Simulation summary

Ti₄Fe₆CoAl (P3̄m1) by r2SCAN meta-GGA -> mean atomic volume 13.3 Å³/atom
Fe₇CrMo₁₂O₄₈ (R3) by r²SCAN+U -> mean atomic volume 17.0 Å³/atom